Calculated properties

ZnTe (F-43m), Pt substituting for Zn, 1 in 16
functional: CAM-B3LYP
remark: doubtful
net spin moment of the cell: 2 μB
largest spin moment on one atom: 0.745 μB

PbPdO₂ (Imma), neutral lead-on-palladium antisite, 32-atom cell, from the pure elements
functional: HSE06 hybrid DFT
remark: doubtful: it includes the strain energy of another functional's geometry
defect formation energy: 0.7 eV

Cd3S2Te (Fdd2), (010) surface, 6.4 Å film
functional: DFT-LDA
remark: doubtful: it includes the strain energy of another functional's geometry
surface energy: 0.4 J/m²

NbWS₂Se₂ (Cm)
functional: GFN1-xTB (tight binding)
density of states within about 0.4 eV of the Fermi level: 0.622 states/eV per atom

Sc₄AsS₄ (I4/m)
functional: HSE06 hybrid DFT
density of states within about 0.4 eV of the Fermi level: 0.245 states/eV per atom

TaMoS2Se2 (P3m1), neutral Mo interstitial, 36-atom cell
functional: TM
remark: doubtful: the cells may differ in a second way, such as a distortion that only some of them made, so their differences needn't come from the stated change
density of states within about 0.4 eV of the Fermi level: 0.418 states/eV per atom

HfZr4Al (Amm2)
functional: LAK
density of states within about 0.4 eV of the Fermi level: 0.770 states/eV per atom

Fe₇Ir (P4/mmm)
functional: DFT (PBEsol)
density of states within about 0.4 eV of the Fermi level: 0.889 states/eV per atom
spin polarisation near the Fermi level: 19.64 %
largest spin moment on one atom: 2.520 μB

Ta₂CoSi₂ (C2/m), platinum-on-cobalt substitution, 1 in 6
functional: r2SCAN meta-GGA
lattice constant a: 9.681 Å
lattice constant b: 3.682 Å
lattice constant c: 9.051 Å
mean distance from the doped site to its 4 nearest neighbours: 2.345 Å
change in volume per atom: 1.753 %

MgBeC (F4̄3m)
functional: HSE06 hybrid DFT
density: 2.549 g/cm³
mean distance to the nearest neighbour: 2.125 Å
mean distance from Mg to its 4 nearest neighbours: 2.125 Å
mean distance from Be to its 4 nearest neighbours: 2.125 Å

antifluorite Mg₂C
functional: evGW@r2SCAN
calculated widest gap near the Fermi level: 1.073 eV
calculated gap between filled and empty levels: 1.073 eV

ordered NiZr₀.₂₅Ti₀.₇₅ (I4/mmm)
functional: SevenNet-l3i5 (machine-learned potential)
remark: doubtful: the cell and its end members may not have kept one structure
energy of mixing from NiTi and NiZr in the I4/mmm structure: 31.75 meV/atom

Be2Zn4TeSe5 (Cm)
functional: r2SCAN meta-GGA
mean electron mass: 0.16 electron masses

Fe₃GeTe₂ (P6₃/mmc), 2D slab, 1 layer
functional: r2SCAN+D3(BJ)
cleavage energy: 0.5 J/m²

Ni₃ZnAl₂ (P4/mmm)
functional: r2SCAN+rVV10
volume: 12 Å³ per atom

SrBe2N2 (I4/mcm), (100) surface, 11.2 Å film
functional: HSE12
electron affinity: 2.4 eV

Sc₅Bi₄Te (I4/m)
functional: HISS
calculated band gap: 0.0 eV

Si₃GeSn₂ (P3m1), aluminum-on-silicon substitution (site 5 of 6), 1 in 18
functional: r2SCAN meta-GGA
density of states within about 0.4 eV of the Fermi level: 0.125 states/eV per atom

ScGeSbSe₄ (R3m)
functional: DFT-LDA
density of states within about 0.4 eV of the Fermi level: 0.153 states/eV per atom

NbMoCr₂C₂ (P4mm)
functional: r2SCAN meta-GGA
elastic constant C33: 515.4 GPa
elastic constant C44: 137.5 GPa
Poisson's ratio (Hill average): 0.259
longitudinal speed of sound in a polycrystal: 7.964 km/s
transverse speed of sound in a polycrystal: 4.545 km/s
elastic Debye temperature: 671.6 K

Cd₃SSe₂ (Cc), arsenic-on-sulfur substitution, 1 in 6
functional: r2SCAN meta-GGA
lattice constant a: 7.462 Å
lattice constant b: 12.72 Å
lattice constant c: 7.469 Å
mean distance from the doped site to its 4 nearest neighbours: 2.622 Å
change in volume per atom: 0.671 %

ordered Rb₀.₅Li₀.₅HCl₂ (I222)
functional: PET-MAD-S 1.6 (machine-learned potential)
energy of formation: -1.4 eV per atom

CaScZnGa, slab model of the (110) surface, about 7 Å thick
functional: DFT (PBEsol)
density of states within about 0.2 eV of the Fermi level: 0.645 states/eV per atom

ordered W₀.₈Mo₀.₂S₁.₂Te₀.₈ (Cm)
functional: r2SCAN+D3(BJ)-ATM
energy of formation: -0.6 eV per atom